Computed values

[r2SCAN + SOC] RbReO2F4 (P-421m): magnitude of the valence-band spin splitting = 0.00 meV, spin-orbit-induced spin splitting in the conduction band = 77 meV
[r2SCAN + SOC] Fr2NaScCl6 (Fm-3m): magnitude of the valence-band spin splitting = 0.00 meV, α (VB spin splitting) = 0.00 eV Å, spin-orbit-induced spin splitting in the conduction band = 0.00 meV, spin-splitting coefficient α for conduction electrons = 0.00 eV Å
[r2SCAN + SOC] Cl8 O9 Re4 (P1̄, no. 2): magnitude of the valence-band spin splitting = 0.00 meV, α (VB spin splitting) = 0.00 eV Å, spin-orbit-induced spin splitting in the conduction band = 0.00 meV, spin-splitting coefficient α for conduction electrons = 0.00 eV Å
[r2SCAN + SOC] Na2AcTcN4 (Pmn21): magnitude of the valence-band spin splitting = 4 meV, α (VB spin splitting) = 0.09 eV Å, spin-orbit-induced spin splitting in the conduction band = 37 meV
[r2SCAN + SOC] C₉H₁₀BF₄NO₂ (P1̄, no. 2): magnitude of the valence-band spin splitting = 0.00 meV, α (VB spin splitting) = 0.00 eV Å, spin-orbit-induced spin splitting in the conduction band = 0.00 meV, spin-splitting coefficient α for conduction electrons = 0.00 eV Å
[r2SCAN + SOC] Bi2 O7 Sr2 (Imma, no. 74): magnitude of the valence-band spin splitting = 0.00 meV, α (VB spin splitting) = 0.00 eV Å, spin-orbit-induced spin splitting in the conduction band = 0.00 meV, spin-splitting coefficient α for conduction electrons = 0.00 eV Å
[r2SCAN + SOC] cesium hydrogen selenate (CsHSeO₄) (P2₁/c, no. 14): magnitude of the valence-band spin splitting = 0.00 meV, α (VB spin splitting) = 0.00 eV Å, spin-orbit-induced spin splitting in the conduction band = 0.00 meV, spin-splitting coefficient α for conduction electrons = 0.00 eV Å
[r2SCAN + SOC] C₁₂H₁₆BrFN₂Pd (P1̄, no. 2): magnitude of the valence-band spin splitting = 0.00 meV, α (VB spin splitting) = 0.00 eV Å, spin-orbit-induced spin splitting in the conduction band = 0.00 meV, spin-splitting coefficient α for conduction electrons = 0.00 eV Å
[r2SCAN + SOC] Cs5 O6 Re1 (C2/m, no. 12): magnitude of the valence-band spin splitting = 0.00 meV, α (VB spin splitting) = 0.00 eV Å, spin-orbit-induced spin splitting in the conduction band = 0.00 meV, spin-splitting coefficient α for conduction electrons = 0.00 eV Å
[r2SCAN + SOC] S4 Ta1 (C2/c, no. 15): magnitude of the valence-band spin splitting = 0.00 meV, α (VB spin splitting) = 0.00 eV Å, spin-orbit-induced spin splitting in the conduction band = 0.00 meV, spin-splitting coefficient α for conduction electrons = 0.00 eV Å
[r2SCAN + SOC] Ag1 F3 Mg1 (R3̄, no. 148): magnitude of the valence-band spin splitting = 0.00 meV, α (VB spin splitting) = 0.00 eV Å, spin-orbit-induced spin splitting in the conduction band = 0.00 meV, spin-splitting coefficient α for conduction electrons = 0.00 eV Å
[r2SCAN + SOC] Bi1 I1 Li2 O6 (R3̄, no. 148): magnitude of the valence-band spin splitting = 0.00 meV, α (VB spin splitting) = 0.00 eV Å, spin-orbit-induced spin splitting in the conduction band = 0.00 meV, spin-splitting coefficient α for conduction electrons = 0.00 eV Å
[r2SCAN + SOC] Na4CdGe2Se6 (C2): magnitude of the valence-band spin splitting = 35 meV, spin-orbit-induced spin splitting in the conduction band = 13 meV
[r2SCAN + SOC] H6 Mn1 Na1 Sr2 (Fm3̄m, no. 225): magnitude of the valence-band spin splitting = 0.00 meV, α (VB spin splitting) = 0.00 eV Å, spin-orbit-induced spin splitting in the conduction band = 0.00 meV, spin-splitting coefficient α for conduction electrons = 0.00 eV Å
[r2SCAN + SOC] C6H4O2NCl (P-1): magnitude of the valence-band spin splitting = 0.00 meV, α (VB spin splitting) = 0.00 eV Å, spin-orbit-induced spin splitting in the conduction band = 0.00 meV, spin-splitting coefficient α for conduction electrons = 0.00 eV Å
[r2SCAN + SOC] Cs1 Hg1 La1 Te3 (Cmcm, no. 63): magnitude of the valence-band spin splitting = 0.00 meV, α (VB spin splitting) = 0.00 eV Å, spin-orbit-induced spin splitting in the conduction band = 0.00 meV, spin-splitting coefficient α for conduction electrons = 0.00 eV Å